First-principles data

We ran ωB97M-V//ωB97X-D3(BJ) on the gas-phase dissociation CpH⁺ → C5H5 (SMILES [C]1=CCC=C1) + H⁺ (parent molecule: cyclopentadiene) (remark: not checked against measurements) and found that its 0 K dissociation energy is 10.12 eV.
We ran ωB97M-V//ωB97X-D3(BJ) on the gas-phase dissociation Ti(CF3)(OMe)3⁻ → Ti(CF3)(OMe)2⁻ (rearranged) + OCH3 (remark: not checked against measurements; spin-contaminated) and found that its 0 K dissociation energy is 2.74 eV.
When formation of the PF3⁻ fragment ion from gas-phase Mo(PF3)3⁻ by neutral loss of Mo(PF3)2 is calculated with ωB97M-V//ωB97X-D3(BJ) (remark: not checked against measurements; a ground state's spin is unsure), the 0 K dissociation energy is 4.55 eV.
We ran ωB97M-V//ωB97X-D3(BJ) on the gas-phase dissociation GeMeCl2⁺ → GeMeCl⁺ + Cl (remark: not checked against measurements) and found that its 0 K dissociation energy is 3.70 eV.
We ran ωB97M-V//ωB97X-D3(BJ) on the gas-phase dissociation ZnCl2(C2H4)⁺ (in loosely held pieces) → ZnCl2 + C2H4⁺ (remark: not checked against measurements; DFT may falsely share the charge between the ion's pieces) and found that its 0 K dissociation energy is 0.71 eV.
We ran ωB97M-V//ωB97X-D3(BJ) on the gas-phase dissociation SiFI3⁺ → SiI3 + F⁺ (remark: not checked against measurements) and found that its 0 K dissociation energy is 14.18 eV.
We ran ωB97M-V//ωB97X-D3(BJ) on the gas-phase dissociation SiF3(Me-amd)⁺ → SiF2(Me-amd)⁺ + F (Me-amd: N,N'-dimethylacetamidinato) (remark: not checked against measurements) and found that its 0 K dissociation energy is 3.16 eV.
We ran ωB97M-V//ωB97X-D3(BJ) on the gas-phase dissociation VO(OiPr)3⁻ → V(OiPr)3⁻ + O (remark: not checked against measurements) and found that its 0 K dissociation energy is 6.61 eV.